| crystal | system | theory | remark | result |
|---|---|---|---|---|
| clean TiN(100) | reaction HfCl4 → HfCl3* + Cl* at a full inhibitor layer of acetylacetone (enol) (bound by Hacac → C5H7O2* + ½ H2; 3.4 per nm²), less one molecule per cell,, surface cell area 1.78 nm² | optB88-vdW//r2SCAN+rVV10 | not checked against measurements; the top may be a constrained point on the way into the layer | energy of the transition state with respect to the separated reactants -0.94 eV; TS energy on the inhibited surface relative to that on the uninhibited surface, each at its best site 0.90 eV |
| bare W(110) | reaction Mo(CO)6 → Mo(CO)5* + CO* at a full inhibitor layer of acetic acid (bound by AcOH → C2H3O2* + ½ H2; 7.4 per nm²), 1.48 nm² cell | rev-vdW-DF2//r2SCAN+rVV10 | not checked against measurements; a structure isn't fully relaxed; from a constrained structure, not a true saddle; the inhibitors move aside, over an unknown barrier | energy of the transition state with respect to the separated reactants 6.02 eV; activation barrier from the adsorbed state 6.32 eV; TS energy on the inhibited surface relative to that on the uninhibited surface, each at its best site 10.86 eV |
| amorphous HfO2 surface bearing 6.7 OH groups per nm² | reaction O-H* + HfCl4 → O-HfCl3* + HCl at a full inhibitor layer of (dimethylamino)trimethylsilane (bound by SiMe3(NMe2) + H* → SiC3H9* + C2H7N; 2.5 per nm²), less one molecule per cell,, surface cell area 1.19 nm² | r2SCAN+rVV10 | not checked against measurements; from a constrained structure, not a true saddle; one patch of a glass that a learned potential made; the products lie above the transition state | energy of the transition state with respect to the separated reactants -0.97 eV; TS energy on the inhibited surface relative to that on the uninhibited surface, each at its best site 0.68 eV |
| clean (0001) facet of Ru | reaction [C5H6O2]H* + HfCpCl3 → [C5H6O2]Hf(C5H5)Cl2* + HCl (HfCpCl3 = trichloro(cyclopentadienyl)hafnium) at a full inhibitor layer of acetylacetone (enol) (bound by Hacac → C5H7O2* + ½ H2; 2.5 per nm²), surface cell area 1.57 nm² | optB88-vdW//r2SCAN+rVV10 | not checked against measurements; from a constrained structure, not a true saddle; the products lie above the transition state | energy of the transition state with respect to the separated reactants -0.13 eV |
| amorphous SiN:H containing 20 at.% hydrogen (modeled as Si44N62H26) | reaction Si-N + CH3OH → Si-OCH3 + H-N of one molecule with one Si-N bond, site-averaged over 3 representative bonds | rev-vdW-DF2 on r2SCAN+rVV10 geometries | barely checked against measurements; the glass is a bond-switching model; probably about 0.2 eV too low, to judge by coupled cluster on molecules; many such bonds gave no path; at some sites the attacked bond doesn't fully break; a higher saddle may lie on the way; at some sites it includes a lasting rearrangement of the glass | E(TS) − E(free molecule) − E(empty glass) 2.87 eV |
| amorphous SiO2 surface bearing 4.1 OH groups per nm² | reaction O-H* + MoO2Cl2 → O-MoO2Cl* + HCl at a full inhibitor layer of dichlorodimethylsilane (bound by SiMe2Cl2 + H* → SiC2H6Cl* + HCl; 2.8 per nm²), surface cell area 1.45 nm² | HSE06-D3(BJ)//r2SCAN+rVV10 | not checked against measurements; one patch of a glass that a learned potential made; the slab has a lower form | energy of the transition state with respect to the separated reactants 0.42 eV; activation barrier from the adsorbed state 0.98 eV; final-state energy with products adsorbed, relative to reactants at infinite separation 0.19 eV; E(separated products) − E(separated reactants) 0.19 eV |
| bare Cu(111) | reaction Hf(NMe2)4 → C8H23HfN4* + H* (by C-H scission; Hf(NMe2)4 = tetrakis(dimethylamido)hafnium) at a full inhibitor layer of 1,3-dimethylimidazol-2-ylidene (bound by IMe → C5H7N2* + ½ H2; 3.4 per nm²), 1.48 nm² cell | r2SCAN+rVV10 | not checked against measurements; its electronic state is in doubt; the inhibitors move aside, over an unknown barrier | energy of the transition state with respect to the separated reactants 1.04 eV; activation barrier from the adsorbed state 1.81 eV |
| borophosphosilicate glass with three B and two P to 14 Si (modelled as Si28B6P4O75) | reaction B-O + HF → B-F + H-O of one molecule with one B-O bond, at one 1.36 Å bond picked as typical, with the attacked B bonded to 3 O, and the leaving O to 1 B and 1 Si at an angle of 124° to the bond | rev-vdW-DF2 on r2SCAN+rVV10 geometries | barely checked against measurements; the glass is a bond-switching model; probably about 0.2 eV too low, to judge by coupled cluster on molecules; the attacked bond doesn't fully break | E(TS) − E(free molecule) − E(empty glass) 0.82 eV; reaction barrier measured from the molecule's most stable state beside the bond 1.18 eV |
| amorphous Si3N4 with 4.3×10¹⁴ cm⁻² NH2 and 4.3×10¹⁴ cm⁻² NH | reaction [C5H9O2]* + Hf(NMe2)4 → NMe2* + [C5H9O2]Hf(NMe2)3 (Hf(NMe2)4 = tetrakis(dimethylamido)hafnium) at a full inhibitor layer of pivalic acid (bound by tBuCOOH + NH2* → C5H9O2* + NH3; 3.4 per nm²), less one molecule per cell,, surface cell area 1.16 nm² | rev-vdW-DF2//r2SCAN+rVV10 | not checked against measurements; from a constrained structure, not a true saddle; its edge-sharing tetrahedra may be unusually reactive; one patch of a glass that a learned potential made; the slab has a lower form | energy of the transition state with respect to the separated reactants 3.10 eV; activation barrier from the adsorbed state 3.82 eV |
| clean (110) facet of Mo | reaction Ru(EtCp)2 → Ru(EtCp)* + EtCp* (Ru(EtCp)2 = bis(ethylcyclopentadienyl)ruthenium) at a full inhibitor layer of acetylacetone (enol) (bound by Hacac → C5H7O2* + ½ H2; 3.3 per nm²), surface cell area 1.54 nm² | optB88-vdW//r2SCAN+rVV10 | not checked against measurements; a surface atom is drawn up, over an unknown barrier; from a constrained structure, not a true saddle; its electronic state is in doubt | energy of the transition state with respect to the separated reactants 5.57 eV; activation barrier from the adsorbed state 6.38 eV; TS energy on the inhibited surface relative to that on the uninhibited surface, each at its best site 7.74 eV |
| amorphous Al2O3 surface bearing 7.2 OH groups per nm² | reaction [C2H3O2]* + Mo(C6H6)2 → [C2H3O2]Mo(C6H6)* + C6H6 at a full inhibitor layer of acetic acid (bound by AcOH + OH* → C2H3O2* + H2O; 5.4 per nm²), surface cell area 1.11 nm² | HSE06-D3(BJ)//r2SCAN+rVV10 | not checked against measurements; a structure isn't fully relaxed; from a constrained structure, not a true saddle; one patch of a glass that a learned potential made; the reference layer relaxed to a lower form; the slab has a lower form | energy of the transition state with respect to the separated reactants 1.13 eV |
| amorphous SiBCN network in which 8% of the atoms are hydrogen (simulation cell Si28B24N54C8H10) | reaction B-N + H2O → B-OH + H-N of one molecule with one B-N bond, at one 1.44 Å bond picked for a low product, with the attacked B bonded to 2 N and 1 C, and the leaving N to 1 H and 2 B at angles of 104° and 114° to the bond | rev-vdW-DF2 on r2SCAN+rVV10 geometries | barely checked against measurements; the glass is a bond-switching model; this glass's gap and easiest reactions may be those of defects; probably about 0.2 eV too low, to judge by coupled cluster on molecules | E(TS) − E(free molecule) − E(empty glass) 1.15 eV; reaction barrier measured from the molecule's most stable state beside the bond 1.30 eV |
| native oxide of molybdenum, modeled as amorphous MoO3 with 4.1 OH per nm² | reaction [C4H9O3P]H* + MoO2Cl2 → [C4H9O3P]MoO2Cl* + HCl at a full inhibitor layer of butylphosphonic acid (bound by BuPO3H2 + OH* → PC4H10O3* + H2O; 3.4 per nm²), surface cell area 1.46 nm² | HSE06-D3(BJ)//r2SCAN+rVV10 | not checked against measurements; from a constrained structure, not a true saddle; one patch of a glass that a learned potential made | energy of the transition state with respect to the separated reactants -0.33 eV; activation barrier from the adsorbed state 0.38 eV |
| amorphous TiO2 surface bearing 4.1 OH groups per nm² | reaction O-[C4H12NSi]* + Ti(NMe2)4 → O-Ti(NMe2)3* + [C4H12NSi]NMe2* (Ti(NMe2)4 = tetrakis(dimethylamido)titanium) at a full inhibitor layer of bis(dimethylamino)dimethylsilane (bound by SiMe2(NMe2)2 + H* → SiC4H12N* + C2H7N; 2.0 per nm²), less one molecule per cell,, surface cell area 1.46 nm² | HSE06-D3(BJ)//r2SCAN+rVV10 | not checked against measurements; from a constrained structure, not a true saddle; one patch of a glass that a learned potential made; the true top may be higher | energy of the transition state with respect to the separated reactants 0.28 eV; activation barrier from the adsorbed state 1.91 eV |
| borosilicate glass with four B to 15 Si (modelled as Si30B8O72) | reaction Si-O + HF → Si-F + H-O of one molecule with one Si-O bond, mean over 3 typical bonds | r2SCAN on r2SCAN+rVV10 geometries | barely checked against measurements; the glass is a bond-switching model; probably about 0.2 eV too low, to judge by coupled cluster on molecules | E(TS) − E(free molecule) − E(empty glass) 1.08 eV; reaction barrier measured from the molecule's most stable state beside the bond 1.38 eV |
| hydroxylated monoclinic ZrO2(-111) with 4.5 bridging OH nm⁻² | reaction [C4H8O]H* + MoO2Cl2 → [C4H8O]MoOCl2(OH)* at a full inhibitor layer of butanal (bound by butanal + H* → C4H9O*; 3.0 per nm²), less one molecule per cell,, surface cell area 1.33 nm² | HSE06-D3(BJ)//r2SCAN+rVV10 | not checked against measurements | energy of the transition state with respect to the separated reactants -0.03 eV; activation barrier from the adsorbed state 2.48 eV; final-state energy with products adsorbed, relative to reactants at infinite separation -0.11 eV |